r2SCAN gives an O atom (bonded to 3 In; 3.17 Å from the defect) at an O vacancy holding one H (charge +1; as H on metal; the missing O was bonded to 2 In and 1 Ga; nearest metals Ga at 1.8 Å, In at 2.2 Å, In at 3.0 Å, Ga at 3.7 Å and Ga at 3.7 Å) in amorphous InGaZnO4 (remark: not checked against measurements; a learned potential made the glass; without the cell's charged background, about 0.2 eV higher per unit of positive charge; with the core hole its sign may differ) an initial-state contribution to the O 1s binding energy shift from the average over O atoms in the defect-free film of -0.52 eV and a defect-induced initial-state shift in the O 1s binding energy of the same atom of 0.01 eV.
r2SCAN+rVV10 on rev-vdW-DF2 geometries gives an ordered monolayer of the alcohol C4H10O (R-OH → RO* + H*, R = butyl, H* on a surface anion) on bare anatase TiO2(101) (remark: this kind of calculation missed its lab check; at one density or more, protons moved, so the layer isn't quite the equation's product) a molecular areal density of lowest energy per molecule (candidates 2.58, 3.45 and 5.17) of 2.58 molecules/nm².
transition-state theory on r2SCAN+rVV10 predicts that the reaction AlCl3 → AlCl2* + Cl* at a full inhibitor layer of aniline (bound by aniline → C6H6N* + ½ H2; 2.0 per nm²) on clean (110) facet of W (1.48 nm² supercell, gas pressure 10 Pa) (remark: not checked against measurements; with estimated vibrations) has an Arrhenius parameter Ea for the rate constant from the adsorbed state at 250 °C of 0.37 eV, a log₁₀ of the Arrhenius prefactor for the surface reaction starting from the adsorbed state, in s⁻¹, at 250 °C of 13.1, a log k (base 10, k in s⁻¹) for the surface reaction from the adsorbed state at 250 °C of 9.5, a log10 of the backward rate constant (s⁻¹) at 250 °C of 8.4 and a log₁₀ of the forward reaction rate per surface site (s⁻¹) at 250 °C, back reaction ignored of 4.3.
rev-vdW-DF2 gives Ni(Me-amd)2 adsorbed on Al/Ni-terminated NiAl(110) precovered with 21.9 Ni per nm² (1.64 nm² cell, Me-amd: N,N'-dimethylacetamidinate) (remark: the surface itself rearranges; the program warned about an electronic state) a q_ads (Bader) of -0.21 e, a ΔWF on adsorption of -1.58 eV and a top harmonic vibrational frequency of the adsorbed species of 3042 cm-1.
harmonic transition-state theory on rev-vdW-DF2 predicts that dissociation of adsorbed RuH(PF3) into Ru(PF3)* and H* on Al-terminated RuAl(100) (remark: this method missed its lab check on barriers) has a decadic logarithm of the forward rate coefficient in s⁻¹ at 200 °C of 4.9, a decadic logarithm of the forward rate coefficient in s⁻¹ at 300 °C of 6.2, a decadic logarithm of the forward rate coefficient in s⁻¹ at 400 °C of 7.2 and a log10 kb (s⁻¹ per site, unit coverages) at 300 °C of 10.3.
ωB97X-D3(BJ) predicts that vapor-phase GeH2 insertion into a bond of SiH4 producing GeH3SiH3 has a ΔSr(T = 298 K, P = 1 bar) of -134.1 J/(mol K) and a zero-point energy difference (products minus reactants) of 14.6 kJ/mol.
scalar-relativistic LDA predicts that an isolated system of one neutral manganese atom and one neutral mercury atom (most stable electronic state found, E = 0 for the dissociated atoms) (remark: not checked against measurements) has a potential energy of interaction with the atoms 0.7 Å apart of 756.8 eV, a potential energy of interaction with the atoms 0.8 Å apart of 439.6 eV, a potential energy of interaction with the atoms 0.9 Å apart of 267.0 eV, a potential energy of interaction with the atoms 1 Å apart of 168.1 eV, a potential energy of interaction with the atoms 1.1 Å apart of 108.8 eV and a potential energy of interaction with the atoms 1.2 Å apart of 72.02 eV.
ωB97M-V//ωB97X-D3(BJ) predicts that gaseous PtS2 (name: platinum disulfide) (remark: spin-contaminated; a ground state's spin is unsure) has an energy of the optimised, rearranged cation relative to the vertically ionised molecule of -0.73 eV.
r2SCAN + SOC predicts that LuCd2 (space group P6/mmm, hexagonal) (remark: not checked against measurements; the phonons aren't converged; the lattice has imaginary phonons at 295 K in one or more functionals) has a ρλ along the a axis at constant λ of 13.1 ×10⁻¹⁶ Ω m², a ρλ along the c axis at constant λ of 7.68 ×10⁻¹⁶ Ω m² and a direction-averaged ρ₀λ product (constant mean free path approximation) of 10.6 ×10⁻¹⁶ Ω m².
HSE06 ΔSCF on r2SCAN geometries gives substitutional B in Si (charge -1, atom: Si with 1 B at 2.08 Å and 3 Si at 2.39 Å, 2.1 Å from the defect) (remark: such values missed their lab check; one k-point can split like atoms by about 0.3 eV; the frozen core may make Si's shifts 10 to 20% too large) a change in silicon 2p binding energy from its perfect-crystal value of -0.32 eV.
r2SCAN+rVV10 predicts that perovskite SrTiO3 with 2 In for Ti and 1 O vacancy in 4 formula units (lowest arrangement found, stress-free, space group Cm, pseudocubic axes a ≤ b ≤ c) (remark: this method missed its lab check; omits the quantum motion that keeps real SrTiO3 non-polar) has a soft TO mode frequency for E ∥ a of 59 cm-1, a frequency of the soft mode polarized along b of 74 cm-1, a soft TO mode frequency for E ∥ c of 182 cm-1, a soft-mode dielectric strength normalised to the sum over all polar phonons (E ∥ a) of 0.26, a soft-mode share of the b-axis lattice permittivity of 0.17 and a soft-mode fraction of the ionic dielectric tensor component ε_ion,cc of 0.16.
r2SCAN gives the Σ9 (111)/(-1-15)[1-10] asymmetric tilt grain boundary in rock-salt TiC (remark: not checked against measurements) a GBE (grain boundary energy) of 2.198 J m-2 and an excess volume per unit area of 0.18 angstrom.